When Gd₃MnAlS₇ (No. 173) is calculated with r2SCAN meta-GGA, the mean phonon frequency (Gd) is 98 cm-1, the mean phonon frequency (Mn) is 150 cm-1, the mean phonon frequency (Al) is 339 cm-1 and the mean phonon frequency (S) is 238 cm-1.

When silica (No. 9) is calculated with r2SCAN meta-GGA, the strongest Raman line is 236 cm-1, the strongest Raman line percent of area is 29, the strongest Raman line efficiency is 16 ×10⁻⁹ per cm per sr, the total Raman efficiency is 56 ×10⁻⁹ per cm per sr and the mean electronic permittivity is 2.14. Experimentally, SiO2 (α-quartz, P3121) has an electronic permittivity of 2.4.